DFT results

α-Al2O3 (#167), calcium at the aluminum position adjacent to interstitial copper, charge -1, spin 1/2, about C3 symmetry, nucleus: O with 3 Al at 1.78 to 1.85 Å and 1 Ca at 2.47 Å, 1.78 Å from the atom with the most spin, mean of 3 alike by HSE06 (remark: this charge is never the stable one) -> ¹⁷O HFC principal value A_ii (lowest in magnitude) -34.5 MHz, ¹⁷O principal hyperfine coupling constant (middle by magnitude) -34.8 MHz, principal component of A(¹⁷O) with the largest absolute value -44.8 MHz, core spin-polarisation contribution to A_iso(¹⁷O) 1.80 MHz